At the RPBE//rev-vdW-DF2 level, the reaction Hf(N(CH3)2)3(NH)* → Hf(N(CH3)2)3N* + H* on Hf/N-terminated HfN(100) (remark: this method puts whole depositions too far uphill) shows a reaction energy relative to isolated adsorbed species, without coadsorbate interactions of 0.02 eV.
At the RPBE on rescaled r²SCAN geometries level, interstitial N in titanium silicide Ti5Si3 (space group P63/mcm, no. 193) (ground-state site, N–Ti coordination number 6, nitrogen uptake from NH3 with H2 evolution) (remark: not checked against measurements) shows a solution energy without ZPE correction of -2.30 eV and a zero-point-corrected dissolution energy (zero-point term from r²SCAN) of -2.72 eV.
According to LAK on r²SCAN geometries, an In atom (bonded to 5 O at 2.05 to 2.29 Å) in amorphous ternary oxide containing indium and zinc in a mole ratio of 5 to 1 (defect-free, melt-quenched sample 3) (remark: such values missed their lab check, which had only other elements; a learned potential made the glass) has a ¹¹⁵In NQCC (C_Q) of -161 MHz.
At the PBE0-D3(BJ)//ωB97X-D3(BJ) level, the gas-phase ion-pair formation e⁻ + TaO(OH)(OtBu)2 → Ta(OH)(OtBu)2⁺ + O⁻ + e⁻ (remark: not checked against measurements) shows a 0 K thermochemical limit for the reaction of 12.01 eV.
According to r²SCAN + Landauer transport, grain-boundary Si in fcc Cu (Σ13 symmetric tilt, plane (510), axis [001]) (substitutional at Cu site, 3.07 solute atoms/nm²) (remark: this method missed its lab check on pure metals' clean boundaries; may not be converged) has a change in specific resistance relative to the clean grain boundary of 0.151 fΩ m², an area-specific resistance of 0.263 fΩ m², an electron reflection coefficient R (mean) of 22.9 % and a Landauer G/A of 0.8708 ×10¹⁵ S/m².
At the HSE level, Hf-site Ta next to Hf-site Lu in monoclinic HfO2 (ground-state structure at each charge state q) (remark: the supercell may bias an open shell's anisotropy; not checked against measurements) shows a CTL (+1/0) referenced to the valence band edge, cell volume changed hydrostatically by -1.5% of 0.304 eV, a CTL (+1/0) referenced to the valence band edge, cell volume changed hydrostatically by +1.5% of 0.317 eV, an ε(+1/0) − E_VBM at -2% biaxial (001) strain of 0.320 eV, an ε(+1/0) − E_VBM at +2% biaxial (001) strain of 0.341 eV, a CTL (+1/0) referenced to the valence band edge at -1% strain, uniaxial loading along [100] of 0.311 eV and a CTL (+1/0) referenced to the valence band edge at +1% strain, uniaxial loading along [100] of 0.300 eV.
At the DD-r²SCAN level, interstitial H in h-BN (space group P63/mmc, no. 194) (total magnetic moment 0 μB for q = +1 and 1 μB for q = 0) (remark: one charge is never the lowest (negative U); the carrier changes its orbital on the way; such barriers missed their lab check, and real ones can be far lower) shows an Eb,p (classical, CC diagram, q = 0 before capture) of 0.60 eV.
According to r²SCAN, the aluminum nitride AlN (space group F-43m, no. 216) ((111)[1-10] shear loading, all other σij = 0) has a strain along the plane normal under 35% shear of -2.4 %.
At the r²SCAN+rVV10 level, the reaction O-SiCl3* + N2H4 → O-SiCl2(NHNH2)* + HCl (co-reactant's ligand exchange; following O-H* + SiCl4 → O-SiCl3* + HCl; the grafted Si is bonded to one O of the surface) on OH-terminated α-cristobalite SiO2(101) with 4.9 OH nm⁻² as single silanols (simulation box cross-sectional area: 1.63 nm2) shows a Δμz per cell (z outward, surface after the step minus surface before, any gaseous product removed) of 0.21 e Å.
At the RPBE//rev-vdW-DF2 level, the reaction AlH3(N(CH3)3)* → AlH3* + N(CH3)3* on Ru(0001) carrying 9.8 preadsorbed O per nm² (slab area 1.02 × 10⁻¹⁴ cm² per cell) (remark: it may split as it lands; the barrier may be too high, as the path starts above the reactants' lowest state) shows an Ea from the adsorbed reactant of 1.63 eV.
According to r²SCAN+rVV10, a wurtzite AlN(0001) capacitor with short-circuited Ni(001) electrodes (monodomain ferroelectric 8 cation layers thick, fcc Ni constrained to its in-plane lattice, abrupt interfaces) (remark: not checked against measurements; the electrode is strained by up to 5.8%) has a normal component of the electric field within the film (negative if directed against the polarisation) of 0.6 MV/cm.
According to PBE0-D3(BJ)//ωB97X-D3(BJ), the gas-phase ligand exchange Ni(CH2CHCH2)Cp + Ga(CH3)3 → Ni(CH3)Cp + Ga(CH2CHCH2)(CH3)2 (remark: not checked against measurements) has a ΔH of reaction at 298 K of 104.1 kJ mol⁻¹.
According to DD-r²SCAN, Se on a lattice site next to Al on a lattice site in Si (ground-state structure at each charge state q) has a transition level ε(0/+) measured from the VBM of 0.82 eV, a ∂(ε(+1/0) − E_VBM)/∂P of -3 meV/GPa and a pressure coefficient of the energy separation from the (+1/0) level up to the CBM of -14 meV/GPa.
At the LAK ΔSCF on r²SCAN geometries level, a Zn atom (neighbours O at 1.95, 1.96, 2.01 and 2.06 Å; nearest metal Zn at 3.00 Å) in amorphous In-Ga-Zn oxide (In:Ga:Zn = 1:2:1) (defect-free, quenched sample 8) (remark: not checked against measurements; a learned potential made the glass) shows a XPS chemical shift ΔEb of the Zn 2p level relative to its mean in the defect-free film of 0.19 eV.
At the r²SCAN level, AlP (F-43m) with S on 6.25% of the P sites (1.5×10²¹ cm⁻³) (periodic array of neutral dopants, at the undoped r2SCAN lattice, no spin-orbit coupling) (remark: not checked against measurements) shows an EF − E_CBM of 0.507 eV.
At the r²SCAN level, an O atom (bonded to 1 In and 2 Zn; 3.02 Å from the defect) at interstitial H (charge +1; as a hydroxyl; nearest metals Ga at 2.3 Å, Ga at 2.6 Å, In at 2.7 Å, Zn at 3.2 Å and In at 3.2 Å) in amorphous In-Ga-Zn oxide (In:Ga:Zn = 4:1:1) (remark: not checked against measurements; a learned potential made the glass; without the cell's charged background, about 0.2 eV higher per unit of positive charge; with the core hole its sign may differ) shows an initial-state O 1s core-level shift (CLS) from the mean O binding energy in the defect-free film of -0.77 eV and an initial-state O 1s core-level binding energy shift relative to the same atom in the defect-free structure of -0.03 eV.
According to rev-vdW-DF2//r²SCAN+rVV10, the reaction Zn(C2H5)2(g) → ZnC2H5* + C2H5* (dissociative adsorption; ZnC2H5 goes to the Sb atom and C2H5 to the Al atom) at two bonded surface atoms (bare Al and bare Sb) on clean AlSb (110) facet (slab model with a 1.61 nm² lateral cell) (remark: not checked against measurements) has an E_ads of the unreacted molecule (negative = bound) of -0.98 eV and an energy change on going from the separated reactants to the product of -1.45 eV.
According to HSE, an N vacancy with added H near the interface of Al2O3 on Al0.25Ga0.75N(0001) (1.5 Å into the Al0.25Ga0.75N from interface 1, the Ga face, (0001), of Al0.25Ga0.75N against Al2O3) (remark: one site in one model; the passivant doesn't stay bonded at the defect; its depth differs with its charge) has a spin-only total magnetic moment of the supercell, charge state +3 of 1 μ_B, a distance from the H atom to its nearest bonded neighbor, O, in the +3 charge state of 1.014 angstrom, an IAO charge of the H atom, charge state +3 of 0.38 e and a peak single-atom spin from Hirshfeld population analysis, on Ga, in the +3 charge state of 0.42 μ_B.
At the r²SCAN level, cleavage through a sheet of O on N sites in the (10-10) plane of TaN (space group P-6m2) (WC-type structure, 2.95 O per nm² or 1 per 4 primitive cells of the plane, neutral cell, cut between atomic planes 1.70 Å apart, with N outermost on one side and Ta on the other) (remark: r2SCAN probably overstates the clean faces' magnetism) shows a decohesion energy without relaxation at a separation of 0.25 Å beyond the equilibrium interplanar spacing of 0.655 J/m2, a decohesion energy without relaxation at a separation of 0.45 Å beyond the equilibrium interplanar spacing of 1.692 J/m2, a decohesion energy without relaxation at a separation of 0.52 Å beyond the equilibrium interplanar spacing of 2.092 J/m2, a decohesion energy without relaxation at a separation of 0.65 Å beyond the equilibrium interplanar spacing of 2.827 J/m2, a decohesion energy without relaxation at a separation of 0.9 Å beyond the equilibrium interplanar spacing of 4.051 J/m2 and a decohesion energy without relaxation at a separation of 1.4 Å beyond the equilibrium interplanar spacing of 5.235 J/m2.
According to HSE, Be on Ga's site in beta-Ga2O3 (space group C2/m) (on the 4i site with 4 O neighbours at a mean 1.85 Å) (remark: this charge state isn't settled) has a d_min(Be–O), q = +3 of 1.59 angstrom and a Be dopant offset from the lattice site at q = +3 of 1.68 angstrom.
According to RPBE, an As dangling bond on an As–As pair whose other back-bonds go to two Ga, near the Al2O3/As-terminated GaAs(001) interface (1.6 Å into the GaAs from interface 2, the lower As-terminated (001) face of GaAs against Al2O3, total charge 0, reaction: As-H → H in one of that atom's back bonds) (remark: one path at one site in one model; the bonds that change differ from those named; not checked against measurements) has an energy of the transition state relative to the neutral passivated site alone of 0.66 eV and an energy of the final state relative to the neutral passivated site alone of -0.32 eV.
At the HSE level, Ti-site Co in rutile (TiO2) (charge -1, spin 2, about D2h symmetry, nucleus: O with 3 Ti at 1.94 to 1.99 Å, 4.5 Å from the atom with the most spin, mean of 2 alike) (remark: the ground state is unsure) shows a ¹⁷O principal hyperfine coupling constant (smallest in magnitude) of -0.14 MHz, a principal component of A(¹⁷O) with the second-largest magnitude of -0.21 MHz, an oxygen-17 hyperfine interaction tensor eigenvalue farthest from zero of -0.85 MHz and a core correction A1c to the ¹⁷O Fermi-contact hyperfine coupling of 0.07 MHz.
According to optB86b-vdW on r²SCAN geometries, Co diffusion by exchange with a vacancy in OsAl intermetallic (space group Pm-3m, no. 221) (on the Al sublattice, in a pair with one Al vacancy) (remark: not checked against measurements; an upper bound; activation energies built on it missed their lab check) has an Em (3D) of 3.80 eV and a highest transition-state energy among the impurity hops, referenced to the ground-state impurity–vacancy complex of 1.88 eV.
According to HISS, Ge on Si's site near the interface of HfO2/SiO2 on Si(001) (0.7 Å into the amorphous SiO2 from interface 2, the first interface of SiO2 with HfO2, at a site bonded to 4 O) (remark: one site in one model; shallow levels aren't counted; includes a wider rearrangement of the stack) has a most stable defect charge state with the Fermi energy at the top of the silicon valence band of 0.00 e and a charge state of lowest formation energy at the Si conduction band minimum of -2 e.
According to ωB97X-D3(BJ), the vapor-phase conversion of MoO2Cl2 and In(CH3)3 into MoO2(CH3)Cl and In(CH3)2Cl by exchange of ligands has a length of the newly formed Mo–C bond in the first product of 2.09 angstrom, a Mayer bond order of the new Mo-C bond in the first product of 1.06, a q_Hirshfeld(Mo) in product 1 of 0.89 e, a newly formed In–Cl bond distance in product 2 of 2.36 angstrom, a MBO of the newly formed In–Cl bond in product 2 of 0.92 and a q_Hirshfeld(In) in product 2 of 0.62 e.
According to HSE, Al-site Si next to Al-site Be in aluminum arsenide AlAs (ground-state structure at each charge state q) (remark: not checked against measurements) has a relaxation volume ΔV_rel of the 0 charge state of -16.2 Å^3, a minimum dE_f/dε over defect orientations for biaxial tensile strain in the (001) plane, charge state 0 of 79 meV/%, a maximum dE_f/dε over defect orientations for biaxial tensile strain in the (001) plane, charge state 0 of 82 meV/%, a minimum ∂E_form/∂ε over orientations, uniaxial tension along [110] with lateral relaxation, charge state 0 of 39 meV/% and a rate of change of the formation energy with uniaxial-stress tensile strain along [110], q = 0, highest value over orientations of 40 meV/%.
At the r²SCAN level, ZrN (space group Fm-3m) (under a constant hydrostatic tension of 2 GPa, in tension along [100], other stresses relaxed, stress and strain counted from the hydrostatic state) (remark: not checked against measurements; in r2SCAN an instability sets in before the peak) shows a tensile σ_ideal (first true-stress peak) of 28.5 GPa and a critical engineering strain εc at peak tensile stress of 12.5 %.
At the r²SCAN+rVV10//rev-vdW-DF2 level, the reaction WOCl4(gas) + 1/2 CH3CH(CH3)OH(gas) ⟶ W(solid) + 3/2 CO(gas) + 4 HCl(gas) (remark: this method missed its lab check, putting depositions too far uphill) shows a reaction energy (electronic) of 4.63 eV, a ΔrG at 200 °C, pi = 1 bar for every gas of 1.48 eV, a ΔrG at 300 °C, pi = 1 bar for every gas of 0.92 eV and a ΔrG at 400 °C, pi = 1 bar for every gas of 0.36 eV.
According to HSE06 ΔSCF on r²SCAN geometries, N-site O next to Ga-site Be in gallium nitride GaN (charge 0, atom: O with 3 Ga at 1.95 Å and 1 Be at 2.34 Å, part of the defect) (remark: such values missed their lab check) has an O 1s core-level shift with respect to O_N in the +1 charge state of -0.98 eV.
At the r²SCAN with HSE06 band edges level, Ti-site Be in tetragonal PbTiO3 (space group P4mm, no. 99) (best-case growth conditions for incorporation, μ_Be = -4.85 eV and μ_Ti = -8.05 eV with the elemental standard states as zero) (remark: not checked against measurements) shows a formation energy at the VBM for charge state 0 of 3.04 eV, a formation energy at the VBM for charge state -2 of 3.93 eV and a formation energy with the Fermi level at midgap of 0.88 eV.
At the RPBE//rev-vdW-DF2 level, CH2CH2OH adsorbed on Mo(110) precovered with 4.5 N(CH3)2 per nm² (1.12 nm² cell) (remark: the same calculation in rev-vdW-DF2 missed its lab check on clean surfaces; the layer rearranges into a higher form than its reference, and a lower one may exist) shows an energy of formation from CH4(g), H2O(g) and H2(g) of 3.45 eV and a ΔE_ads relative to the clean surface (positive = weaker adsorption) of 1.26 eV.
According to RPBE ΔSCF on r²SCAN+rVV10 geometries, a Cl atom (bonded to Ti of the surface; one of 2 alike) of reacted MoCl5 (split into Cl3Mo (on Si and Ti) and 2 × Cl (on Ti)) on bare C54-TiSi2(001) (coverage 0.64 per nm²) (remark: its lab check passed, but had no case like this; the thin slab distorts; the surface is metastable, as it has a lower form; may be in another magnetic state; other products may be lower) has a Cl 2p3/2 binding energy (referenced to the Fermi level, calibrated to one measured line) of 197.82 eV.